First-principles data

When a (100) thin film of barium strontium sulfide (Ba2SrS3) (parent-cubic {110} orientation, thickness of about 11 Å, with replacement of the outermost barium by radium) is calculated with HISS, the calculated lowest direct bandgap is 2.965 eV.
When the (100) face of cesium aluminum telluride (CsAlTe2) in I4/mcm, no. 140 (4.5 Å thick) is calculated with r2SCAN, the calculated lowest direct bandgap is 2.887 eV.
We ran GW (G0W0@PBEsol) on the full-Heusler Ba2AuSb (110) surface (8.6 Å thick) and found that its calculated lowest direct bandgap is 1.274 eV.
We ran mBEEF on the (010) surface of AgAlS2 in Pna21 (11.8 Å film) and found that its calculated lowest direct bandgap is 2.778 eV. Experimentally, bulk AgAlS2 (chalcopyrite, I-42d) has a band gap of 3.13 eV.